We ran r2SCAN meta-GGA on SnWO4 [Pnna] and found that its effective mass of holes in the c direction is 2.4 m0, its hole effective mass along a is 2.4 m0 and its hole eff. mass (b direction) is 4.2 m0.

When C$_{12}$H$_{12}$Br$_{2}$CdN$_{4}$O$_{6}$ [#43] is calculated with r2SCAN+rVV10, the effective mass of holes in the c direction is 0.46 m0 and the hole effective mass along a is 49 m0.

When CdIn$_{4}$MnS$_{8}$ [#81] is calculated with r2SCAN+rVV10, the hole effective mass m$_{h}$* in the (001) plane is 3.8 m0 and the effective mass of holes in the c direction is 5.3 m0.

We ran r2SCAN+rVV10 on Br$_{4}$Cl$_{2}$Cs$_{2}$Pd [#139] and found that its hole effective mass m$_{h}$* in the (001) plane is 0.81 m0.

We ran r2SCAN meta-GGA on O$_{7}$Pb$_{2}$Rb$_{2}$Si$_{2}$ [#164] and found that its hole effective mass m$_{h}$* in the (001) plane is 2.9 m0 and its effective mass of holes in the c direction is 17 m0.

When AlBaLiP$_{2}$ [#12] is calculated with r2SCAN meta-GGA, the hole eff. mass (b direction) is 0.29 m0, the m$_{h}$* (11° from c*) is 1.2 m0 and the effective mass of holes at 11° to the a-axis is 4.5 m0.

We ran r2SCAN meta-GGA on BaCuLaO$_{3}$ [#63] and found that its effective mass of holes in the c direction is 1.8 m0, its hole effective mass along a is 6.7 m0 and its hole eff. mass (b direction) is 18 m0.

When H$_{10}$Mn$_{3}$N$_{4}$O$_{2}$S$_{8}$Sb$_{4}$ [#2] is calculated with r2SCAN+rVV10, the hole mass m$_{h}$ at 2° off the b-axis is 16 m0.

We ran r2SCAN meta-GGA on open-framework Si (Si24) [Cmcm] and found that its hole effective mass along a is 0.14 m0, its hole eff. mass (b direction) is 0.43 m0 and its effective mass of holes in the c direction is 1.9 m0. In experiments on Si (Fd-3m), the hole mass is 0.537 m_e. In experiments on Si (phase not stated), the hole mass is 0.16 m_e (lowest hole mass).

When SrBiO3 [C2/c] is calculated with r2SCAN meta-GGA, the hole eff. mass (b direction) is 0.77 m0, the hole effective mass m$_{h}$* at 6° to the [101] axis is 0.95 m0 and the hole effective mass m$_{h}$* at 7° to the [10$\bar{1}$] axis is 3.4 m0.

We ran r2SCAN+rVV10 on In$_{2}$SSe$_{3}$Zn [#1] and found that its hole effective mass m$_{h}$* at 19° to the [1$\bar{1}$0] axis is 0.45 m0, its m$_{h}$* (19° from c) is 0.70 m0 and its hole effective mass m$_{h}$* at 21° to the [11$\bar{1}$] axis is 1.9 m0.

We ran r2SCAN+U on Li2MnSiO4 [Pc] and found that its m$_{h}$* (6° from c) is 8.6 m0, its m$_{h}$ at 6° to the (100) plane normal is 22 m0 and its hole eff. mass (b direction) is 27 m0.

When F$_{6}$MoRbZn [#74] is calculated with r2SCAN+U, the hole eff. mass (b direction) is 1.5 m0 and the hole effective mass along a is 22 m0.

When C$_{7}$H$_{3}$Cl$_{2}$NO [#2] is calculated with r2SCAN+rVV10, the effective mass of holes at 4° to the a-axis is 3.8 m0 and the hole effective mass m$_{h}$* at 9° from the b* axis is 11 m0.

We ran r2SCAN+U on Li2NiO2 [P-3m1] and found that its hole effective mass m$_{h}$* in the (001) plane is 1.8 m0.

We ran r2SCAN+U on BiLa$_{3}$Mn$_{8}$O$_{20}$ [#6] and found that its hole effective mass m$_{h}$* at 3° to the [101] axis is 15 m0 and its hole eff. mass (b direction) is 36 m0.

We ran r2SCAN+U on CaCo$_{2}$CuF$_{8}$ [#65] and found that its hole eff. mass (b direction) is 2.7 m0.

We ran r2SCAN+rVV10 on C$_{28}$H$_{32}$ClCuN$_{8}$S$_{4}$ [#82] and found that its hole effective mass m$_{h}$* in the (001) plane is 32 m0 and its effective mass of holes in the c direction is 24 m0.

We ran r2SCAN meta-GGA on CsO$_{8}$P$_{2}$Sb [#147] and found that its hole effective mass m$_{h}$* in the (001) plane is 6.6 m0 and its effective mass of holes in the c direction is 2.4 m0.

We ran r2SCAN+U+rVV10 on Cl$_{6}$Mn$_{2}$Ni [#12] and found that its hole eff. mass (b direction) is 1.6 m0 and its effective mass of holes in the c direction is 9.1 m0.

When PdS$_{2}$ (palladium disulfide) [#14] is calculated with r2SCAN+rVV10, the m$_{h}$ at 27° to the (100) plane normal is 0.50 m0, the hole eff. mass (b direction) is 3.1 m0 and the m$_{h}$* (27° from c) is 4.1 m0.

We ran r2SCAN+U+rVV10 on Br$_{8}$Fe$_{3}$ [#12] and found that its hole eff. mass (b direction) is 1.0 m0, its hole effective mass m$_{h}$* at 14° to the [101] axis is 2.5 m0 and its hole effective mass m$_{h}$* at 25° to the [10$\bar{1}$] axis is 30 m0.

We ran r2SCAN meta-GGA on TlOs(SO4)2 [C2/m] and found that its hole effective mass along a is 6.1 m0 and its hole eff. mass (b direction) is 8.7 m0.

When CsKPtSe$_{2}$ [#44] is calculated with r2SCAN+rVV10, the hole effective mass along a is 0.87 m0, the hole eff. mass (b direction) is 0.96 m0 and the effective mass of holes in the c direction is 3.6 m0.